Pt substituting for Ru in amorphous Ru37Ta37N26, mean over sites | PBEsol on r2SCAN geometries (remark: not checked against measurements; a learned potential made the glass; only 1 site gave a value; sites were chosen for an easy hop of the host's atom) | defect-pair binding energy with a neighbouring V_Ru (positive: attractive, negative: repulsive) 0.11 eV | relative activation energy for vacancy hopping vs Ru (barrier difference less binding) -0.53 eV
Pt substituting for Ru in amorphous Ru70Ta30, mean over sites | PBEsol on r2SCAN geometries (remark: not checked against measurements; a learned potential made the glass; sites were chosen for an easy hop of the host's atom) | defect-pair binding energy with a neighbouring V_Ru (positive: attractive, negative: repulsive) 0.15 eV | ΔE‡ for the hop into a neighboring Ru vacancy 0.26 eV